compound	symmetry	system	functional	computed band gap [eV]
triclinic La₂TaNbO₈	P1̄	on the lattice of Lu2TaNbO8	HSE06 hybrid DFT	5.25
monoclinic C₅FeO₅	C2/c	-	rev-vdW-DF2	3.52
PbGe3	I-42d	-	HSE06 hybrid DFT	0.00
tetragonal Mg₃BN₃ (magnesium boron nitride)	P4/mmm	-	GW (G0W0@HSE06)	2.03
rhombohedral BaLaBiZrO₆	R3	-	HSE06 hybrid DFT	4.46
monoclinic Zn₄In₂AsPN₈	Pm	-	HSE06 hybrid DFT	2.60
rhombohedral BiVCl₆	R3̄	-	HSE06 hybrid DFT	2.57
cubic Cs₃ScF₆ (cesium hexafluoroscandate)	Fm3̄m	-	PBE0	8.99